DFT results

Q: What does DFT-PBE give for orthorhombic GaNbO4 [Cmmm, no. 65] (+1.5% biaxial strain in the (001) plane, other dimensions held)?
A: The strain energy per atom is 5.330 meV/atom and the average in-plane stress (tensile positive) is 5.302 GPa.

Task: estimate the SevenNet-0 (machine-learned potential) result for monoclinic O8TiV3 [P2/m, no. 10] (+1% biaxial strain in the (001) plane, other dimensions held).
Answer: strain energy per atom 3.098 meV/atom and average in-plane stress (tensile positive) 4.700 GPa

Task: estimate the PET-OMAD-S (machine-learned potential) result for kesterite-type Cu2Se4SnZn (-0.75% uniaxial strain along [001]).
Answer: strain energy per atom 0.145 meV/atom and axial stress under uniaxial loading (tensile positive) -0.279 GPa

Task: estimate the SevenNet-l3i5 (machine-learned potential) result for orthorhombic BiKO6Ru2 [Imm2, no. 44] (-4.5% uniaxial strain along [001], other dimensions held).
Answer: strain energy per atom 18.49 meV/atom and axial stress under uniaxial loading (tensile positive) -11.37 GPa